With r²SCAN, we obtain for MoRu$_{6}$Co intermetallic [Cmm2] a cell length a of 5.409 Å, a b-axis lattice constant of 8.505 Å, a unit-cell edge length c of 4.663 Å, a D$_{calc}$ of 11.79 g/cm³, an average distance from each atom to its closest neighbor of 2.615 Å and a shortest Ru–neighbor distance in the first coordination shell of 2.605 Å.